* MnTa (Pm-3m): r2SCAN ρ_calc 13.87 g cm⁻³, formation energy with respect to competing phases -56 meV per atom, E_coh 5.72 eV/atom, electronic density of states at the Fermi level N(EF) 0.22 per eV per atom
* Gd2O5Re (P4/n): r2SCAN ρ_calc 9.18 g cm⁻³, formation energy with respect to competing phases -16 meV per atom, E_coh 6.74 eV/atom